Calculations on Hg2ZnTeSe2 (Cmc21) with r²SCAN+rVV10 yield a volume of 28.4 Å^3/atom. Calculations on CaRb₂F₄ (I4/mmm) with r²SCAN+rVV10 yield a volume of 19.2 Å^3/atom.